Within r2SCAN-D4//ωB97X-D3(BJ), gaseous Co(CO)(NO)(thf) (name: carbonyl(nitrosyl)(tetrahydrofuran)cobalt) (remark: not checked against measurements) is found to have an ionisation energy (vertical) of 6.78 eV, an adiabatic IE of 6.77 eV and an adiabatic EA (anion relaxes to weakly associated fragments) of 0.66 eV.

gaseous CrCpF (name: (cyclopentadienyl)fluorochromium) was studied in r2SCAN-D4//ωB97X-D3(BJ) (remark: not checked against measurements), where its ionisation energy (vertical) equals 6.96 eV, its adiabatic IE equals 6.75 eV, its EA (vertical) equals 0.67 eV, its adiabatic electron affinity (EA_a) equals 0.98 eV and its vertical electron detachment energy of the anion equals 1.62 eV.

gaseous Zr(OMe)4(OMe2) (name: (dimethyl ether)tetramethoxozirconium) was studied in PBE0-D3(BJ)//ωB97X-D3(BJ) (remark: not checked against measurements), where its ionisation energy (vertical) equals 8.69 eV, its adiabatic IE equals 7.91 eV, its adiabatic EA (anion relaxes to weakly associated fragments) equals 1.06 eV and its vertical detachment energy of the anion (weakly bound fragments) equals 2.86 eV.

Within PBE0-D3(BJ)//ωB97X-D3(BJ), gaseous WHEt5 (name: pentaethylhydridotungsten) (remark: not checked against measurements) is found to have an ionisation energy (vertical) of 8.08 eV, an adiabatic ionisation potential (AIP) for forming the rearranged cation of 5.40 eV, an EA (vertical) of 0.28 eV, an adiabatic EA with rearrangement of the anion of 1.02 eV and an anion vertical detachment energy (after anion rearrangement) of 1.53 eV.

Within B2GP-PLYP-D3(BJ)//ωB97X-D3(BJ), gaseous Hf(OMe)4(PMe3) (name: tetramethoxo(trimethylphosphine)hafnium) (remark: not checked against measurements) is found to have an ionisation energy (vertical) of 8.49 eV and an adiabatic IE of 7.32 eV.

Within r2SCAN-D4//ωB97X-D3(BJ), gaseous LaCl2(OSiMe3) (name: dichloro(trimethylsiloxo)lanthanum) (remark: not checked against measurements) is found to have an ionisation energy (vertical) of 9.20 eV, an adiabatic IE of 8.67 eV, an EA (vertical) of 1.10 eV, an adiabatic electron affinity (EA_a) of 1.20 eV and a vertical electron detachment energy of the anion of 1.35 eV.

gaseous Mn(EtCp)(OH) (name: (ethylcyclopentadienyl)(hydroxo)manganese) was studied in PBE0-D3(BJ)//ωB97X-D3(BJ) (remark: not checked against measurements), where its ionisation energy (vertical) equals 7.62 eV, its adiabatic IE equals 7.31 eV, its EA (vertical) equals 0.05 eV, its adiabatic electron affinity (EA_a) equals 0.27 eV and its vertical electron detachment energy of the anion equals 0.53 eV.

gaseous GeMe3(dmp) (name: (3-dimethylaminopropyl)trimethylgermane) was studied in B2GP-PLYP-D3(BJ)//ωB97X-D3(BJ) (remark: not checked against measurements), where its ionisation energy (vertical) equals 8.19 eV and its adiabatic ionisation potential (AIP) for forming the rearranged cation equals 7.13 eV.

gaseous SbH(NEtMe)2 (name: bis(ethylmethylamido)hydridoantimony) was studied in PBE0-D3(BJ)//ωB97X-D3(BJ) (remark: not checked against measurements), where its ionisation energy (vertical) equals 7.26 eV and its adiabatic IE equals 6.95 eV.

Within PBE0-D3(BJ)//ωB97X-D3(BJ), gaseous Zr(OMe)4(PH3) (name: tetramethoxo(phosphine)zirconium) (remark: not checked against measurements) is found to have an ionisation energy (vertical) of 8.69 eV and an adiabatic ionization energy (cation is a weakly bound complex of fragments) of 7.45 eV.

Within PBE0-D3(BJ)//ωB97X-D3(BJ), gaseous TeMe(NHtBu) (name: (tert-butylamido)(methyl)tellurium) (remark: not checked against measurements) is found to have an ionisation energy (vertical) of 7.62 eV, an adiabatic electron affinity (EA_a) of 0.14 eV and a vertical electron detachment energy of the anion of 1.34 eV.

Within B2GP-PLYP-D3(BJ)//ωB97X-D3(BJ), gaseous W(C2Me2)(CO)5 (name: (2-butyne)pentacarbonyltungsten) (remark: not checked against measurements) is found to have an ionisation energy (vertical) of 7.43 eV, an adiabatic IE of 7.21 eV, an adiabatic EA (anion relaxes to weakly associated fragments) of 0.87 eV and a vertical detachment energy of the anion (weakly bound fragments) of 1.87 eV.

gaseous TaEtCl4 (name: tetrachloro(ethyl)tantalum) was studied in CCSD(T)//ωB97X-D3(BJ) (remark: not checked against measurements), where its ionisation energy (vertical) equals 10.29 eV, its adiabatic IE equals 8.75 eV, its EA (vertical) equals 1.86 eV, its adiabatic electron affinity (EA_a) equals 2.16 eV and its vertical electron detachment energy of the anion equals 2.40 eV.

Within PBE0-D3(BJ)//ωB97X-D3(BJ), gaseous NiMe2(tmeda) (name: dimethyl(tetramethylethylenediamine)nickel) (remark: not checked against measurements) is found to have an ionisation energy (vertical) of 5.62 eV, an adiabatic IE of 5.56 eV, an adiabatic EA (anion relaxes to weakly associated fragments) of 0.13 eV and a vertical detachment energy of the anion (weakly bound fragments) of 1.71 eV.

Within ωB97M-V//ωB97X-D3(BJ), gaseous SbH2(NHtBu) (name: (tert-butylamido)dihydridoantimony) (remark: not checked against measurements) is found to have an ionisation energy (vertical) of 8.51 eV.

Within ωB97M-V//ωB97X-D3(BJ), gaseous SeH(NiPr2) (name: (diisopropylamido)hydridoselenium) (remark: not checked against measurements) is found to have an ionisation energy (vertical) of 8.19 eV, an adiabatic EA (anion relaxes to weakly associated fragments) of 0.63 eV and a vertical detachment energy of the anion (weakly bound fragments) of 2.46 eV.